DFT results

crystal, symmetry, case, method, total magnetic moment per atom [μ_B/atom], experimental value
Al3 Co1 Cu3, R3m, -1.2% biaxial strain in the (0001) plane, GGA-PBEsol, 0.07, -
Mn1 Si2, Fm-3m, -, LDA, 0.00, -
O8 Sc1 V3 Zn1, Cc, -, r²SCAN, 0.00, -
antiperovskite Co3GaN, -, -, AM05, 0.44, -
alpha-Fe, -, "+2.4% uniaxial strain along [001], other dimensions held", GGA-PBE, 2.12, unstrained Fe (Im-3m): saturation moment per atom 2.22 μB (bulk)
Co7 Fe1, P4/mmm, -, GGA-PBEsol, 1.79, -
Nb3 Se4 Te4 V1, P3m1, +3% biaxial strain in the (10-10) plane, GGA-PBEsol, 0.07, -
EuSrHfZrO6, F-43m, at 6 GPa, GGA-PBE, 0.70, -
Co1 Fe2 Ga1, P4/mmm, -, revTPSS, 1.56, "Co1 Fe2 Ga1 (L2_1, Fm-3m): saturation moment per atom 1.27 μB"
TiZrBi2Br2, -, sheet, vdW-DF-cx, 0.07, -
F6 Fe2 Li1 Na1, Amm2, +2% uniaxial strain along [001], GGA-PBEsol, 0.80, -
B3 C3 La3 V2, P6_3/m, -, GGA-PBE, 0.00, -
BaSrMgReO6, F-43m, +0.75% uniaxial strain along [001], GGA-PBE, 0.10, -
Cr1 K1 La1 O4, Cmme, -, r²SCAN, 0.00, -
V3S4Se2, P-3m1, on the lattice of Sn3S4Se2, r²SCAN, 0.37, -
TiBr3, -, "sheet, +1.5% biaxial strain in its plane", LDA, 0.25, -